Computed values

When CuAgS2C2O6F6 (space group R3) is calculated with LDA (remark: doubtful: the cell and its end members may not have kept one structure), the enthalpy of mixing ΔH_mix from the R-3 end members AgSCO3F3 and CuSCO3F3 is 1.963 meV/atom.